Formula & System & Method & Remark & Density of atomic contacts across the interface between film-side O and electrode-side Co [per nm²] & d_min(O_film–Co_electrode) [angstrom] & Average O(film)–Co(electrode) contact distance [angstrom] & Density of atomic contacts across the interface between film-side Zr and electrode-side Co [per nm²] & d_min(Zr_film–Co_electrode) [angstrom] & Average Zr(film)–Co(electrode) contact distance [angstrom] \\
\hline
short-circuited CoSi₂(001)/ZrO₂(001)/CoSi₂(001) capacitor with a ferroelectric Pca2_1 film and Co-terminated electrodes & 8 cation planes thick, fluorite-type CoSi2 strained to fit the film, abrupt single-domain model, polarization counted from cubic fluorite, at the interface that the polarization points away from & r2SCAN+rVV10 & not checked against measurements & 15.0 & 2.02 & 2.03 & 22.5 & 3.23 & 3.45 \\